{"compound": "CaAgGe2", "space_group": "P2_1/m", "method": "r²SCAN", "resistivity–mean free path product along the worst axis [×10⁻¹⁶ Ω m²]": 31.4}
{"compound": "Ba2Pd4AuIn3", "space_group": "P-4m2", "method": "r²SCAN", "resistivity–mean free path product along the worst axis [×10⁻¹⁶ Ω m²]": 31.1}
{"compound": "YSc2Zn2", "space_group": "Cmcm", "method": "r²SCAN", "resistivity–mean free path product along the worst axis [×10⁻¹⁶ Ω m²]": 24.7}
{"compound": "Ti3VW", "space_group": "P-1", "method": "r²SCAN", "resistivity–mean free path product along the worst axis [×10⁻¹⁶ Ω m²]": 21.1}
{"compound": "La2CoAl8", "space_group": "P4/mmm", "method": "r²SCAN", "resistivity–mean free path product along the worst axis [×10⁻¹⁶ Ω m²]": 45.3}
{"compound": "PdSnP", "space_group": "P2_1/c", "method": "r²SCAN", "resistivity–mean free path product along the worst axis [×10⁻¹⁶ Ω m²]": 113}
{"compound": "Pt7InSn2Bi2", "space_group": "I4/mmm", "method": "r²SCAN", "resistivity–mean free path product along the worst axis [×10⁻¹⁶ Ω m²]": 28.9}
{"compound": "HfTi2AlC", "space_group": "P4/mmm", "method": "r²SCAN", "resistivity–mean free path product along the worst axis [×10⁻¹⁶ Ω m²]": 15.1}
{"compound": "Sc3Zr2S8", "space_group": "C2/m", "method": "r²SCAN", "resistivity–mean free path product along the worst axis [×10⁻¹⁶ Ω m²]": 161}
{"compound": "Ba2Pd4CuGe3", "space_group": "P-4m2", "method": "r²SCAN", "resistivity–mean free path product along the worst axis [×10⁻¹⁶ Ω m²]": 32.5}
{"compound": "Sr4HgTl3", "space_group": "I4/mmm", "method": "r²SCAN", "resistivity–mean free path product along the worst axis [×10⁻¹⁶ Ω m²]": 18.5}
{"compound": "BaNiSbH2", "space_group": "P63/mmc", "method": "r²SCAN", "resistivity–mean free path product along the worst axis [×10⁻¹⁶ Ω m²]": 19.0}
{"compound": "SrRhAs2", "space_group": "Imm2", "method": "r²SCAN", "resistivity–mean free path product along the worst axis [×10⁻¹⁶ Ω m²]": 114}
{"compound": "YScPt2Ga2", "space_group": "P-3m1", "method": "r²SCAN", "resistivity–mean free path product along the worst axis [×10⁻¹⁶ Ω m²]": 15.2}
{"compound": "TiFeAs", "space_group": "P4/nmm", "method": "r²SCAN", "resistivity–mean free path product along the worst axis [×10⁻¹⁶ Ω m²]": 87.9}
{"compound": "CaSc2Zn9", "space_group": "R-3m", "method": "r²SCAN", "resistivity–mean free path product along the worst axis [×10⁻¹⁶ Ω m²]": 16.2}
{"compound": "La3CeNd2N6", "space_group": "C2/m", "method": "r²SCAN", "resistivity–mean free path product along the worst axis [×10⁻¹⁶ Ω m²]": 33.5}
{"compound": "Ca2Ir4Ga3Ge", "space_group": "P-4m2", "method": "r²SCAN", "resistivity–mean free path product along the worst axis [×10⁻¹⁶ Ω m²]": 36.4}
{"compound": "Y3Mg3IrPtCu", "space_group": "P-6", "method": "r²SCAN", "resistivity–mean free path product along the worst axis [×10⁻¹⁶ Ω m²]": 30.0}
{"compound": "MgZr4Rh5", "space_group": "P4/mmm", "method": "r²SCAN", "resistivity–mean free path product along the worst axis [×10⁻¹⁶ Ω m²]": 24.2}
{"compound": "SrMg2Si2", "space_group": "P21/m", "method": "r²SCAN", "resistivity–mean free path product along the worst axis [×10⁻¹⁶ Ω m²]": 366}
{"compound": "La4Bi2SbTe", "space_group": "P2/m", "method": "r2SCAN+rVV10", "resistivity–mean free path product along the worst axis [×10⁻¹⁶ Ω m²]": 35.6}
{"compound": "Mg3NiIn", "space_group": "Pmma", "method": "r²SCAN", "resistivity–mean free path product along the worst axis [×10⁻¹⁶ Ω m²]": 20.2}
{"compound": "Ti4CAs2N", "space_group": "P-3m1", "method": "r²SCAN", "resistivity–mean free path product along the worst axis [×10⁻¹⁶ Ω m²]": 16.7}